Computed values

[DFT (r2SCAN)] BaIr3Sn2 intermetallic (P6/mmm, #191): Ir quadrupolar coupling constant CQ (absolute value) = 90.0 MHz, Ir NQR frequency ν_NQR (highest line) = 45.0 MHz
[r²SCAN with HSE06 band edges] BeZnGe2N4 (I-4, #82), Gd_Zn center, reservoirs: phases into which the host would decompose: formation energy in the +1 charge state with the Fermi level at the valence band maximum = 0.83 eV, formation energy in the 0 charge state with the Fermi level at the valence band maximum = 4.62 eV
[DFT (r2SCAN)] Mg3RhAu2 intermetallic (P4/mmm, #123): EFG Vzz (Au) = -6.50 ×10²¹ V/m², electric field gradient asymmetry η at the gold nucleus = 0.00, Au quadrupolar coupling constant CQ (absolute value) = 86.0 MHz, Au NQR frequency ν_NQR (highest line) = 43.0 MHz
[r²SCAN+U] MnPtIrO6 (manganese platinum iridium oxide) (P-31c, #163): Ir quadrupolar coupling constant CQ (absolute value) = 265 MHz, Ir NQR frequency ν_NQR (highest line) = 132 MHz